{"formula": "hexagonal ZrB2", "sg": "P6/mmm", "case": "Ga interstitial migration", "xc": "r2SCAN", "remark": "not checked against measurements; a lower path may be missing", "3D migration barrier [eV]": 4.72}
{"formula": "gaseous Cu(nacnac)(PF3)", "case": "name: (N,N'-dimethyl-2,4-pentanediiminato)(trifluorophosphine)copper", "xc": "ωB97M-V//ωB97X-D3(BJ)", "remark": "not checked against measurements", "vertical ionization energy [eV]": 6.84, "adiabatic ionization energy [eV]": 6.66, "adiabatic electron affinity (EA_a) [eV]": 0.04, "negative-ion vertical detachment energy [eV]": 2.70}
{"formula": "amorphous In-Ga oxide (In:Ga = 1:2)", "case": "metal atom (of those within 4 Å) whose 1s level changes most at interstitial H (charge +1)", "xc": "HSE06 ΔSCF on r2SCAN geometries", "remark": "not checked against measurements; a learned potential made the glass; some sites include a lasting rearrangement of the glass", "site-to-site variation (1σ) in the Ga 2p core-level shift across the 21 sites where the atom in question is Ga [eV]": 0.23}
{"formula": "self-trapped holes (a peroxide at charge +2) in amorphous In-Ga-Zn oxide (In:Ga:Zn = 1:1:2)", "case": "mean over sites at the top of the valence band", "xc": "r2SCAN", "remark": "a learned potential made the glass; not checked against measurements, and a related check on crystals missed", "(2+/0) CTL above the VBM [eV]": -0.23}
{"formula": "product complex of the gas-phase ligand exchange Ir(acac)(cod) + AlI3 → Ir(cod)I + Al(acac)I2", "case": "singlet; acac: acetylacetonate, cod: 1,5-cyclooctadiene", "xc": "PW6B95-D3(BJ)//ωB97X-D3(BJ)", "remark": "not checked against measurements", "298 K enthalpy referenced to the isolated reactants [kJ mol⁻¹]": -266.0}
{"formula": "GaAs", "case": "Sn-on-As substitution (SnAs), charge 0, spin 1/2, about C1 symmetry, nucleus: As with 4 Ga at 2.43 to 2.46 Å, 4.09 Å from the atom with the most spin", "xc": "r2SCAN on HSE06 geometries", "remark": "probably depends on the cell's size; sensitive to the k-mesh; the isotropic part lacks core polarization; in a test radical the isotropic part was over 25% off the all-electron value", "⁷⁵As isotropic hyperfine coupling constant a_iso [MHz]": 9.76, "axial hyperfine interaction parameter b for ⁷⁵As (where A∥ = a + 2b) [MHz]": 10.7}
{"formula": "the aqueous cleavage of the Si-O bond of SiF3-OAl(OH)3⁻ (a cluster model of a silicate of Al) by HF2⁻", "case": "3 further explicit waters, etchant at 1 mol/L, associative path", "xc": "ωB97M-V/C-PCM//B3LYP-D4", "remark": "this method missed its lab check; the change with temperature is unreliable; continuum solvation is poor at so high a charge; another path, with a much lower barrier, may be taken instead; the metal has fewer neighbors than in many solids, so may react far more easily than its film; the metal may hold too few waters; forms with a further bridge, which can be much lower, were left out", "log10 of the pseudo-first-order Eyring rate constant per bond in s⁻¹ at 80 °C and 1 mol/L etchant": 5.6}
{"formula": "amorphous oxide of Ga and Zn in the atomic ratio 2:1", "case": "O atom (bonded to 3 Ga and 1 Zn; 2.91 Å from the defect) at interstitial H (charge -1; as a hydroxyl; nearest metals Ga at 2.4 Å, Ga at 2.6 Å, Ga at 2.8 Å, Ga at 2.9 Å and Ga at 3.1 Å)", "xc": "HSE06 on r2SCAN geometries", "remark": "such values missed their lab check; a learned potential made the glass; metals trap two of the electrons", "¹⁷O C_Q [MHz]": 5.20}
{"formula": "H_i defect in amorphous In-Ti oxide, cation ratio In:Ti = 5:1", "case": "mean over samples", "xc": "HSE06 (relaxed in HSE06)", "remark": "a learned potential made the glass; not checked against measurements; the RPA puts such levels lower in energy; single trapped electrons weren't searched, and may be lower in hybrids", "Ec − E(+1/-1) between the ground-state sites of the two charge states (q = -1: hydride only) [eV]": -0.85, "energy of the conduction band minimum relative to the (+1/-1) transition level, between each charge state's most favourable site [eV]": -0.47}
{"formula": "AlF3/α-AlF3(01-12) with one AlF3 unit added", "case": "ligand transfer F* + B(CH3)3 → CH3* + BF(CH3)2, which hands CH3 to the added Al atom (originally bonded to 5 F), 1.92 nm² cell", "xc": "transition-state theory on ωB97M-V//r2SCAN+rVV10", "remark": "r2SCAN+rVV10 missed its lab check on barriers; a higher saddle may lie on the way; the saddle covers only a later part of the step", "log10 of the rate per empty site in s⁻¹ for gas-phase reactant at 1 Torr crossing the barrier at 150 °C": -7.9, "log10 of the rate per empty site in s⁻¹ for gas-phase reactant at 1 Torr crossing the barrier at 250 °C": -6.2, "log10 of the rate per empty site in s⁻¹ for gas-phase reactant at 1 Torr crossing the barrier at 350 °C": -5.0, "log10 of the rate constant (s⁻¹) from the adsorbed state at 150 °C": -3.0, "log10 of the rate constant (s⁻¹) from the adsorbed state at 250 °C": 0.1, "log10 of the rate constant (s⁻¹) from the adsorbed state at 350 °C": 2.2}
{"formula": "the reaction Mo(PhMe)2* + O* → Mo(cyclo[C(CH2)CHCHCHCHCH])(PhMe)* + OH* on Mo(110) precovered with 9.1 O per nm²", "case": "1.75 nm² cell", "xc": "harmonic transition-state theory on r2SCAN+rVV10//rev-vdW-DF2", "remark": "the same calculation in rev-vdW-DF2 missed its lab check on clean surfaces' barriers; includes a transfer of charge that depends on the cell, and is probably overstated; the barrier may be too high, as the path starts above the reactants' lowest state; may be too fast, as any rise to the separated fragments isn't counted", "lg(kf/s⁻¹) at 200 °C, site-normalised, unit coverages": -5.2, "lg(kf/s⁻¹) at 300 °C, site-normalised, unit coverages": -2.2, "lg(kf/s⁻¹) at 400 °C, site-normalised, unit coverages": -0.1}
{"formula": "amorphous oxide of In and Zn in the atomic ratio 1:2", "case": "Zn atom (bonded to 4 O; 3.32 Å from the defect) at interstitial H (charge -1; as a hydroxyl; nearest metals Zn at 2.7 Å, In at 2.7 Å, Zn at 2.8 Å, Zn at 3.1 Å and Zn at 3.1 Å)", "xc": "r2SCAN", "remark": "not checked against measurements; a learned potential made the glass; it may ionize in a larger cell; metals trap two of the electrons, and in HSE06 such forms are almost never as stable as charge +1; includes a lasting rearrangement of the glass; without the cell's charged background, about 0.2 eV higher per unit of positive charge; with the core hole its sign may differ", "Zn 1s XPS binding energy shift (initial-state approximation) referenced to the mean of all Zn sites in the defect-free film [eV]": -0.58, "Zn 1s BE shift (initial state only, same atom, defective minus pristine) [eV]": 0.01}
{"formula": "uncovered (111) face of rhodium", "case": "C atom (in CH2; bonded to 2 H, and to 3 Rh of the surface) of the adsorbed product of the step Me* → CH2* + H* (earlier: Me is adsorbed alone), coverage 1.01 per nm²", "xc": "r2SCAN+rVV10", "remark": "the product may have lower forms", "smallest bonded C–H distance [Å]": 1.10, "longest C-H bond distance [Å]": 1.20, "shortest C–Rh bond length to the surface [Å]": 2.01, "max. C-Rh bond length (adsorbate-substrate) [Å]": 2.17, "height above the topmost non-hydrogen atom of the adsorbate-free surface [Å]": 1.5}
{"formula": "third transition state in the aqueous cleavage of the Si-O bond of Si(CH3)2(OH)-OSiH3 (a cluster model of a low-k organosilicate) by H2PO4⁻", "case": "3 further explicit waters, etchant at 1 mol/L, associative path; at this point: Si-O breaks", "xc": "B3LYP-D4/C-PCM", "r(Si–O_leaving) [Å]": 2.577, "imaginary frequency magnitude [1/cm]": 78}
{"formula": "hexagonal BN", "case": "B on the N site (BN), net spin 1 μB at charge +1 and 0 μB at charge 0", "xc": "DD-r2SCAN", "mass-weighted lattice relaxation ΔQ between the +1 and 0 charge states [amu^½ Å]": 9.45, "maximum atomic displacement between charge states +1 and 0 [Å]": 0.95}
{"formula": "interstitial H near the interface of orthorhombic Hf0.5Zr0.5O2(100) on amorphous SiO2", "case": "2.3 Å into the orthorhombic Hf0.5Zr0.5O2 from interface 1, bonded to 1 O at charge +1, bonded to 1 Si at charge -1, Fermi level at the VBM of orthorhombic Hf0.5Zr0.5O2, against H2 molecules", "xc": "HSE06", "remark": "one site in one model; its depth differs with its charge; not checked against measurements", "formation energy of the +1 charge state [eV]": -2.68, "formation energy of the -1 charge state [eV]": 4.30}